Calculated properties

According to vdW-DF-cx, an In substitutional on Hg in spinel mercury chromite (sublattice concentration 1/4) (remark: doubtful: the moment doesn't fit the electron count, so bands are partly filled on this k-mesh) has a total magnetization of the cell of 24.26 μ_B and a highest spin magnetic moment among all atomic sites of 2.884 μ_B.

According to DFT-PBEsol, an Au substitutional on Pt in orthorhombic PtCuAl₆ [Pmmm] (with 16.7% gold) has a mean density of states in a window of roughly ±0.4 eV centred on EF of 0.339 states/eV per atom.

According to DFT-PBEsol, the (1 1 0) tetragonal Hf₅NbRh₄ surface [P4/mmm] (t_film = 7.0 Å) has an E_vac − EF of 4.21 eV.

At the DFT-PBEsol level, monoclinic Ba₅Mg [C2/m] shows an a of 14.72 angstrom, a length of lattice vector b of 4.351 angstrom, a c lattice constant of 10.40 angstrom, a crystallographic density Dx of 3.825 g/cc, an average distance from each atom to its closest neighbor of 3.756 angstrom and a conventional unit cell angle β of 112.1 degrees.

According to DFT (LDA), the (110) surface of TiTaCo2 [P4/mmm] (4.0 Å film) (remark: doubtful: it includes the strain energy of another functional's geometry) has a specific surface energy of 2.74 J/m^2.

At the r²SCAN+rVV10 level, the (112̄0) hexagonal ordered Ba₀.₅Ca₀.₅As surface [P6̄m2] (t_film = 14.2 Å) shows an E_vac − EF of 2.75 eV.

According to DFT-r2SCAN, orthorhombic Pd₃Au₄ [Immm] has an a of 2.901 angstrom, a length of lattice vector b of 3.925 angstrom, a c lattice constant of 20.12 angstrom, a crystallographic density Dx of 16.05 g/cc, an average distance from each atom to its closest neighbor of 2.825 angstrom and a shortest interatomic distance of 2.824 angstrom.

According to DFT-HSE06, the (101̄0) hexagonal Ni₅Si surface [P6̄2m] (t_film = 3.7 Å) has a computed E_gap of 0.00 eV.

According to DFT-r2SCAN, the (112̄0) rhombohedral Ba₂AgCu surface [R3m] (t_film = 6.9 Å) has a mean density of states in a window of roughly ±0.2 eV centred on EF of 0.718 states/eV per atom.

According to DFT-r2SCAN, a P substitutional on S (3-fold site) in a sheet of Pd₃V₂S₈ (with 3.12% phosphorus) has a highest spin magnetic moment among all atomic sites of 0.335 μ_B.

According to SCAN, a neutral Ir-on-In antisite in IrInO4 [I41md] (24-atom cell, from the pure elements) (remark: doubtful: it includes the strain energy of another functional's geometry) has a defect formation energy of 1.50 eV.

At the r²SCAN+D4 level, the (1 0 0) orthorhombic GaAlNAs surface [Pmn2₁] (t_film = 6.9 Å) shows a CBM depth below vacuum of 3.64 eV.

At the DFT-HSE06 level, a neutral S vacancy (site 4 of 5) in a sheet of NbW₂S₅Te (27-atom supercell, referenced to the pure elements) (remark: doubtful: it includes the strain energy of another functional's geometry) shows a defect formation energy of 2.93 eV.

At the DFT-HSE06 level, the (10-11) surface of Mo3N2 [R-3c] (6.2 Å film) shows an E_vac − EF of 4.05 eV.

At the vdW-DF3-opt2 level, hexagonal BaGa₃ [P6₃/mmc] (remark: doubtful: it includes the strain energy of another functional's geometry) shows an enthalpy of formation of -0.43 eV/atom.

At the MS-B86bl level, a 2D sheet of trigonal TaNbCSe₂ [P3m1] (3-layer stack) (remark: doubtful: the differences between the cells may be largely numerical noise or rounding) shows an E_vac − EF of 4.91 eV.

At the DFT-r2SCAN level, the (1 0 0) tetragonal Pd₃Sn surface [I4/mmm] (t_film = 6.1 Å) shows an E_vac − EF of 4.63 eV.

According to r²SCAN+rVV10, a F substitutional on N (next to 2 Nb, 1 Ti and 3 W) in orthorhombic TiNbW₂N₄ [Amm2] (sublattice concentration 1/12) has a substitution energy E_sub of 2.07 eV.

According to DFT-r2SCAN, a Se substitutional on As in orthorhombic InGaPAs [P222₁] (sublattice concentration 1/8) has an a of 5.807 angstrom, a length of lattice vector b of 5.820 angstrom, a c lattice constant of 5.787 angstrom, an average of the 4 shortest interatomic distances from the doping site of 2.646 angstrom and an atomic volume change ΔΩ/Ω0 of 1.142 %.

According to MACE-MPA-0 (machine-learned potential), a Pb substitutional on Al (next to 4 Co and 4 Fe) in tetragonal Fe₃CoAl₄ [P4/mmm] (sublattice concentration 1/16) has a substitution energy E_sub of 3.39 eV.

According to DFT-r2SCAN, hexagonal TaIrCo [P6₃/mmc] has an a of 4.232 angstrom and a c lattice constant of 5.330 angstrom.

According to r²SCAN+D3(BJ), orthorhombic SrCaCuGe₂Si [Fmmm] has a mean density of states in a window of roughly ±0.4 eV centred on EF of 0.207 states/eV per atom.

At the v2-sregTM level, SrRh2Al2 [P4/nmm] shows a mean density of states in a window of roughly ±0.2 eV centred on EF of 0.440 states/eV per atom.

At the DFT-PBEsol level, the (1 0 0) monoclinic MnFeSi₂ surface [P2₁] (t_film = 4.4 Å) shows an E_vac − EF of 4.44 eV.

According to DFT-PBEsol, Y3Pd2Sn3 [P-62m] has a lowest optical phonon frequency at Γ (imaginary shown as negative) of 71.46 cm^-1.

At the DFT-HSE06 level, a Ni substitutional on Co in monoclinic Ca₂CoC₂N₂ [C2/c] (sublattice concentration 1/4) shows a mean density of states in a window of roughly ±0.4 eV centred on EF of 0.136 states/eV per atom.

According to DFT-PBEsol, a film, in (101) orientation, of tungsten digermanide (roughly 12 Å in thickness, outermost Ge sites occupied by Al) has a mean density of states in a window of roughly ±0.2 eV centred on EF of 0.565 states/eV per atom.

According to DFT-PBEsol, a neutral interstitial O atom in monoclinic Sr₅Ca₂ [C2/m] (28-atom supercell) has a mean density of states in a window of roughly ±0.4 eV centred on EF of 1.253 states/eV per atom.

According to DFT-r2SCAN, a neutral O vacancy (site 3 of 4) in triclinic iron phosphate [P1̄] (36-atom supercell, referenced to the pure elements) has a defect formation energy of 4.45 eV.

According to r²SCAN+SOC, VZnCd2Ga3 [C2/m] has a mean density of states in a window of roughly ±0.4 eV centred on EF of 0.346 states/eV per atom.

At the DFT-PBEsol level, monoclinic InHBr [C2/m] shows an a of 17.65 angstrom, a length of lattice vector b of 4.372 angstrom, a c lattice constant of 4.634 angstrom, a crystallographic density Dx of 3.766 g/cc, an average distance from each atom to its closest neighbor of 2.234 angstrom and a conventional unit cell angle β of 105.2 degrees.

At the DFT-HSE06 level, In3PSb2 [Cm] (remark: doubtful: it includes the strain energy of another functional's geometry) shows an enthalpy of formation of -0.22 eV/atom.